According to CCSD(T)//ωB97X-D3(BJ), the unimolecular gas-phase decomposition of V(NH₂)₃ to V(NH₂)₂ + NH₂ (remark: not checked against measurements) has a bond dissociation energy at 0 K of 3.57 eV.

At the rev-vdW-DF2 level, Pt₃I₈ in P4₁2₁2, #92 shows a highest phonon frequency, without LO-TO splitting of 187 cm-1, a zero-point energy of 0.018 eV/atom and a vibrational entropy at 298 K per mole of formula units of 535.4 J/(mol K).

At the HSE06 ΔSCF on r2SCAN geometries level, the vacancy–C complex (V_O–C_O) in monoclinic hafnium oxide (charge 0, on the O site with 3 Hf at 2.04 to 2.14 Å and the O site with 4 Hf at 2.14 to 2.25 Å, atom: C with 4 Hf at 2.08 to 2.24 Å and 1 O at 2.69 Å, part of the defect) (remark: such values missed their lab check) shows a core-level C 1s binding-energy shift (relative to interstitial C at charge +4) of -11.54 eV.

According to scalar-relativistic Hartree-Fock, an isolated neutral Al–Cd atom pair (lowest-energy state found, classical scattering from the repulsive branch, as a function of c.m. collision energy) (remark: not checked against measurements) has a momentum-transfer cross section (at 100 eV) of 3.74 Å², a momentum-transfer cross section (at 300 eV) of 2.30 Å², a momentum-transfer cross section (at 1000 eV) of 1.14 Å² and a momentum-transfer cross section (at 3000 eV) of 0.544 Å².

According to rev-vdW-DF2, cyclo[CH(O)CHCH₂CHCHCH]* + O* → cyclo[CH(O)CHCHCHCHCH]* + OH* on Ir(111) has a C-H distance in the transition state (breaking bond) of 1.46 Å, a H-O distance in the transition state (forming bond) of 1.15 Å, a magnitude of the transition state's imaginary frequency (rigid slab) of 1233 cm-1, a net Bader charge on the adsorbate in the transition state of -1.07 e and a zero-point correction to the forward barrier of -0.18 eV.

According to harmonic transition-state theory on r2SCAN+rVV10//rev-vdW-DF2, the reaction Mo((CH3)3CN)2(C2H5)Cl* → Mo((CH3)3CN)2Cl* + C2H5* on Mo(110) (remark: the same calculation in rev-vdW-DF2 missed its lab check on barriers; a bond is so stretched that an adsorbate may be little more than its pieces; an earlier saddle may be higher) has a log10 of the forward rate constant in s⁻¹ (200 °C) of 11.2, a log10 of the forward rate constant in s⁻¹ (300 °C) of 11.4 and a log10 of the forward rate constant in s⁻¹ (400 °C) of 11.6.

At the harmonic transition-state theory on optB88-vdW//rev-vdW-DF2 level, the surface reaction Al(CH₃CH(CH₂)CH₃)2(ads) + TaI₅(ads) → Al(CH₃CH(CH₂)CH₃)2I(ads) + TaI₄(ads) on Al-terminated Al₃Ta(110) (remark: the same calculation in rev-vdW-DF2 missed its lab check on barriers; close to its periodic image, so may depend on the cell's size) shows a log10 of the backward rate constant in s⁻¹ (300 °C, per site at unit coverages) of 1.8.

According to PBE0-D3(BJ)//ωB97X-D3(BJ), the bimolecular gas-phase exchange VOCl₃ + BH₃ → VH(O)Cl₂ + BH₂Cl (remark: not checked against measurements) has a transition-state enthalpy at 298 K (relative to the separated reactants, singlet path, step 1 of 2) of -25.2 kJ/mol.

At the ωB97M-V//ωB97X-D3(BJ) level, the silyl-transfer reaction MoF₅ + SiH₄ → Mo(SiH₃)F₄ + HF in the gas phase (remark: not checked against measurements) shows a reaction enthalpy at 298 K of 63.7 kJ/mol, a Gibbs energy of reaction at 100 °C and 1 bar of 58.8 kJ/mol, a Gibbs energy of reaction at 200 °C and 1 bar of 57.3 kJ/mol, a Gibbs energy of reaction at 300 °C and 1 bar of 55.7 kJ/mol and a Gibbs energy of reaction at 400 °C and 1 bar of 53.8 kJ/mol.

According to r2SCAN, an O atom (bonded to 2 In and 2 Zn; 3.88 Å from the defect) at interstitial H (charge +1; as a hydroxyl; nearest metals In at 2.6 Å, In at 2.6 Å, In at 2.8 Å, Ga at 3.3 Å and In at 3.3 Å) in amorphous-phase InGaZnO₄ (remark: such values missed their lab check; a learned potential made the glass; the sign means little, as η is near 1) has a quadrupole coupling C_Q of ¹⁷O of 3.66 MHz and a field-gradient asymmetry η of 0.94.

At the r2SCAN+rVV10 on rev-vdW-DF2 geometries level, Sc (single atom) / free-standing pristine 1L 1H-TaS₂ (remark: this method missed its lab check; noisy, as this method makes the sheet falsely magnetic) shows a binding energy (at its deepest site, against the free atom, positive if bound) of 6.27 eV and an energy relative to the free atom (at the transition state for passing through) of -1.73 eV.

According to PBEsol on HSE06 geometries, H at an interstitial site (Hᵢ) in β-silicon nitride (charge 0, spin 1/2, about C3h symmetry, nucleus: Si with 4 N at 1.73 to 1.74 Å, 3.06 Å from the atom with the most spin, mean of 6 alike) (remark: this charge is never the stable one) has a net spin on the atom (in its Voronoi cell) of 0.001 electrons.